First-principles data

[r2SCAN] InP(100)-(2×2), ending in P dimers with one H each, recoil ejection of H from the surface, T = 0 K, cell area A = 1.39 nm², outward recoil ⊥ surface, outermost H bound to 1 surface P: H–P internuclear separation for the bond holding it to the surface before the recoil is applied = 1.41 Å, q(H) of the kicked atom (Bader partitioning, before recoil) = -0.42 e, mean partial charge from Bader analysis on the phosphorus attached to it before momentum transfer = 0.05 e